First-principles data

When the reaction Ru(hfac)2* + O* → Ru(hfac)* + CF3C(O)2CHC(CF3)O* on Ru(0001) (hfac: hexafluoroacetylacetonate) is calculated with harmonic transition-state theory on r²SCAN+rVV10//rev-vdW-DF2 (remark: the same calculation in rev-vdW-DF2 missed its lab check on barriers; close to its periodic image, so may depend on the cell's size; only an estimate, as no saddle converged), the log10 of the forward rate coefficient in s⁻¹ per surface site at 200 °C, for unit coverages of the reactants is -22.8, the log10 of the forward rate coefficient in s⁻¹ per surface site at 300 °C, for unit coverages of the reactants is -16.3, the log10 of the forward rate coefficient in s⁻¹ per surface site at 400 °C, for unit coverages of the reactants is -11.7 and the log₁₀(k_−1/s⁻¹), reverse step, per site with θ = 1 for each reacting adsorbate, T = 300 °C is -1.7.
We ran HSE06 ΔSCF on r²SCAN geometries on a hydroxyl's O at an O vacancy holding two H (charge +2) in a-In–Ga–Zn–O with cation ratio In:Ga:Zn = 1:3:6 (remark: a learned potential made the glass; without the cell's charged background, about 0.2 eV higher per unit of positive charge; some sites aren't minima in HSE06; some sites include a lasting rearrangement of the glass) and found that its O 1s core-level shift (CLS) averaged over 4 sites and referenced to the mean O binding energy in the defect-free film is 1.41 eV, its lowest O 1s core-level shift among 4 sites, relative to the mean O 1s binding energy of the defect-free film is 1.00 eV and its O 1s core-level shift (CLS) from the mean O 1s BE of the defect-free film, maximum across 4 sites is 1.96 eV.
We ran r2SCAN on the Σ65 (970)[001] symmetric tilt grain boundary in bcc W and found that its largest cavity radius, center to nearest nucleus is 2.04 Å.
We ran HISS on Irᵢ in wurtzite gallium nitride (#186) (total magnetic moment 1 μB for q = 0 and 0 μB for q = -1) (remark: such values missed their lab check) and found that its vertical emission energy for recombination of a conduction band electron with the defect in charge state 0 is 0.30 eV, its vertical photoionization energy for electron emission from charge state -1 is 1.60 eV, its vertical emission energy for radiative hole capture at charge state -1 is 2.46 eV and its vertical photoionization energy for hole emission from charge state 0 is 3.76 eV.